Calculated properties

compound  space group  case  method  calculated E_g [eV]
CdZnTe2(11-20) surface  No. 156  8.8 Å film  HSE06@PBE  2.50
Ga2Al3PSb4(11-20) surface  No. 160  4.2 Å film  r2SCAN  1.71